Calculated properties

crystal & space group & method & result \\
\hline
strontium tungsten oxide SrW2O6 & C2/m, no. 12 & r²SCAN+U shifted to the HSE06 gap & direct absorption coefficient at 589 nm 5.7 per μm \\
nickel rhodium sulfide Ni3RhS6 & R3, no. 146 & r2SCAN & Curie transition temperature 224 K; molecular-field ordering temperature 356 K; asymptotic Curie temperature 310 K \\